Computed values

According to r2SCAN meta-GGA, Li6Fe3Sc5S14 [#156] has an enthalpy of formation of -1.59 eV/atom.

According to DFT (PBE), LiCu3HfS4 [#215] has a density ρ of 4.71 g/cm^3, a decomposition energy (negative if stable) of 4 meV per atom and a cohesive energy Ec of 4.25 eV/atom.